Calculated properties

Crystal, Space group, Case, Functional, Remark, Result
ZrMoW2N2, Amm2, -, optPBE-vdW, -, density of states within about 0.2 eV of the Fermi level 0.635 states/eV per atom
Zr2Co2Ag, Immm, keeping the Zr2Co2Cu lattice, AM05, -, density of states within about 0.2 eV of the Fermi level 0.872 states/eV per atom
V3B4, Immm, +2% strain applied along the [100] axis, GGA-PBEsol, -, "density of states within about 0.2 eV of the Fermi level 0.403 states/eV per atom; energy relative to the unstrained cell 6.124 meV/atom; uniaxial stress, positive in tension 11.67 GPa"
GaO, P63mc, -, WC, -, density of states within about 0.2 eV of the Fermi level 0.354 states/eV per atom; mean Fermi velocity 5.287 10⁵ m/s; energy relative to the Immm structure 487.8 meV/atom
ordered PtIn0.5Ga0.5, P4/mmm, -, HSE12s, -, density of states within about 0.2 eV of the Fermi level 0.308 states/eV per atom
Ni7Ag, Fm-3m, keeping the Pd7Ag lattice, LDA, doubtful, density of states within about 0.2 eV of the Fermi level 2.232 states/eV per atom
ordered Mg0.5Zn1.5Ni, P6/mmm, -, mBEEF, -, density of states within about 0.2 eV of the Fermi level 0.400 states/eV per atom
orthorhombic PdSi, -, -1.2% strain applied along the [001] axis, LDA, -, density of states within about 0.2 eV of the Fermi level 0.280 states/eV per atom
Ta3Mo, Immm, -, r²SCAN, -, density of states within about 0.2 eV of the Fermi level 0.886 states/eV per atom; mean Fermi velocity 4.843 10⁵ m/s
Sc3SnO, Pm-3m, -, HSE, -, density of states within about 0.2 eV of the Fermi level 0.856 states/eV per atom
Ti4AsInN2, P-6m2, on the lattice of Ti4AuInN2, HSE, -, density of states within about 0.2 eV of the Fermi level 0.451 states/eV per atom
ZnNS3, C2/m, -, rVV10, -, density of states within about 0.2 eV of the Fermi level 0.204 states/eV per atom